Computed values

The (001) surface of Sr2PtI in P21/m (9.0 Å film) was studied in PBEsol, where its surface energy equals 0.2 J/m2. Ag substituting for Cu in CuAl5 in P-3m1 (1 in 4) was studied in r²SCAN, where its density of states within about 0.4 eV of the Fermi level equals 0.374 states/eV per atom. Within MACE-MPA-0 (machine-learned potential), B substituting for Si (site 3 of 4) in SiO2 in P21/c (1 in 16) is found to have a substitution energy of 3.2 eV. The (110) surface of Pt2AgB in P21/m (12.5 Å film) was studied in HSE06, where its density of states within about 0.2 eV of the Fermi level equals 0.230 states/eV per atom. Within LDA, the (010) surface of AuSnInSe3 in Cmcm (13.9 Å film) is found to have an ionization potential of 5.0 eV. A thin (001)-oriented layer of Sc3GeS2 (about 11 Å thick ({110} on the underlying cubic axes)) was studied in LDA, where its density of states within about 0.2 eV of the Fermi level equals 0.413 states/eV per atom. Within PBEsol, In2PSb in I-42d is found to have a lowest optical phonon at the zone centre (negative if imaginary) of 45.49 cm⁻¹. Within PBEsol, the (11-20) surface of CoCu2Al in R3m (7.8 Å film) is found to have a mean distance to the nearest neighbour of 2.396 Å, a distance between the film's outermost nuclei of 6.952 Å and a shortest distance between two atoms of 2.320 Å. The (100) surface of Mo3Al8 in C2/m (4.5 Å film) was studied in r2SCAN+SOC, where its work function equals 4.0 eV. The (010) surface of KCl2 in C2/m (10.8 Å film) was studied in HSE06, where its electron affinity equals 3.0 eV. Within r2SCAN+SOC, the (001) surface of Zr2BN in Cmcm (6.4 Å film) is found to have a work function of 3.4 eV. Within MS2, the (110) surface of MgCdTe2 in Pmn21 (11.9 Å film) is found to have an electron affinity of 3.6 eV. Within LAK, the (101) surface of SrB2C2 in I4/mcm (8.9 Å film) is found to have a computed smallest direct gap of 0.660 eV. MnFe2PdNi2 in P4/mmm was studied in PBEsol, where its computed band gap equals 0.0 eV. The (100) surface of Hf4TiN5 in I4/m (14.1 Å film) was studied in r²SCAN, where its computed band gap equals 0.0 eV. Sr2SbBr in R-3m was studied in PBEsol, where its elastic Debye temperature equals 181.3 K.